DFT results

* Y3Se2S2 (space group C2/m): r2SCAN+rVV10 (remark: metallic, and in good metals electrons carry most of the heat) electronic thermal conductivity at 300 K from the Wiedemann–Franz law (PBEsol) 21 W/(m K), B/G 1.56, compressional wave velocity 4.90 km/s, transverse elastic wave velocity v_t 2.88 km/s, Debye-averaged speed of sound 3.19 km/s, T_Debye 324 K, minimum phonon thermal conductivity 0.69 W/(m K)